ordered MgGe0.5Si0.5O3 [R3] was studied in WC, where its electron effective mass equals 0.39 mₑ.
The (11-20) surface of Ag2In [R3m] (9.1 Å film) was studied in DFT-LDA (remark: doubtful), where its density of electronic states g(E) within roughly 0.2 eV on either side of the Fermi level equals 0.355 states/eV per atom.
Within PET-MAD-S 1.6 (machine-learned potential), PbGa2GeTe2 [C2/m] (remark: doubtful: it includes the strain energy of another functional's geometry) is found to have a formation energy per atom of -0.21 eV per atom.
Within HSE, a sheet of W2Se3S [Cm] (1 layer) is found to have a theoretical Eg (direct) of 2.248 eV.
Within SevenNet-0 (machine-learned potential), a neutral missing Sr atom in fluorite strontium fluoride (24-atom supercell, F-rich conditions) is found to have a formation energy E_f of 2.02 eV.
MnFe2Co [Imm2] was studied in r²SCAN, where its theoretical band gap equals 0.00 eV.
PtNi3 [Cmmm] was studied in GGA-PBEsol, where its average volume per atom equals 11.8 Å3/atom.
ordered Sn0.375Si0.625 [Cm] was studied in r²SCAN, where its avg. distance from Si to its 4 NNs equals 2.493 Å.
A Si atom occupying an As lattice site in AgPAsI [Pmm2] (sublattice concentration 1/8) was studied in GGA-PBEsol, where its substitutional energy equals 0.46 eV.
A Cl atom occupying a S lattice site in ordered GaSe0.5S0.5 [P6_3mc] (-1.5% equibiaxial strain parallel to (0001), Cl doping level 12.5%) was studied in PBE+D3(BJ), where its lattice constant a equals 3.625 Å, its cell length c equals 15.93 Å, its mean dopant–neighbour distance over the 3 closest atoms equals 2.587 Å and its ΔV/V (per-atom volumes) equals 0.382 %.
A neutral missing In atom in indium nitride (InN) (supercell size: 36 atoms) was studied in r²SCAN, where its theoretical energy gap between occupied and unoccupied states equals 0.000 eV.
Within PET-MAD-S 1.6 (machine-learned potential), Mg4GaBi [R-3m] is found to have a wavenumber of the lowest-lying optical phonon at the Brillouin zone centre (negative if imaginary) of 63.15 1/cm.
Within PBEsol+D3, gold (Au) is found to have a density of electronic states g(E) within roughly 0.2 eV on either side of the Fermi level of 0.237 states/eV per atom and a mean magnitude of the group velocity on the Fermi surface of 16.44 10⁵ m/s.
ordered Cs1.5Rb0.5PtCl6 [P-4m2] was studied in GGA-PBE (remark: doubtful), where its electron effective mass equals 1.00 mₑ.
Within GGA-PBE, an In atom occupying a Si lattice site in B20 nickel monosilicide [P2_13] (25% In-doped) is found to have a lattice constant a of 4.683 Å, a mean dopant–neighbour distance over the 7 closest atoms of 2.612 Å and a ΔV/V (per-atom volumes) of 11.00 %.
GaBP2 [P-4m2] was studied in optB88-vdW, where its arithmetic mean of the Voigt and Reuss shear moduli equals 82.32 GPa, its Young's modulus (Voigt–Reuss–Hill average) equals 197.2 GPa, its ν (Hill average) equals 0.197, its polycrystalline longitudinal sound velocity equals 7.700 km/s, its polycrystalline shear wave velocity equals 4.728 km/s and its Debye characteristic temperature from elastic data equals 615.8 K.
Within LAK, a S atom occupying a P lattice site (next to 4 Ga) in InGa2P2As [P3m1] (sublattice concentration 1/8) (remark: doubtful: it includes the strain energy of another functional's geometry) is found to have a substitutional energy of 0.50 eV.
A neutral La vacancy in La2BiO2 [I4/mmm] (25-atom cell) was studied in r²SCAN (remark: doubtful: the average over energy may be far from the value at the Fermi level itself, and can even change the other way), where its density of electronic states g(E) within roughly 0.4 eV on either side of the Fermi level equals 0.250 states/eV per atom.
Within PET-OMAD-S+D3(BJ) (machine-learned potential), ordered BiBr0.5I2.5 [Cm] is found to have an average volume per atom of 37.0 Å3/atom.
Within GGA-PBEsol, Na3Cl2Br [I4/mmm] is found to have a theoretical band gap of 4.56 eV.
Within rev-vdW-DF2, CuAu-ordered Al0.5Ga0.5N is found to have a theoretical band gap of 2.66 eV.
the CsBSe3 (001) surface [P2_1/c] (film 12.2 angstroms in thickness) was studied in PET-OMat-S+D3(BJ) (machine-learned potential), where its E_surf equals 0.39 J m-2.
H5As3O10 [P-1] was studied in MACE-MPA-0+D3(BJ) (machine-learned potential), where its formation energy per atom equals -1.28 eV per atom. As measured, (As2O5)3(H2O)5 (phase not stated) has a formation enthalpy of -4248.4 kJ/mol (298 K).
ZnO [F-43m] was studied in GGA-PBEsol, where its bulk elastic modulus equals 145 GPa. In the lab, ZnO (P63mc) shows a bulk modulus of 144.7 GPa (optical interferometry).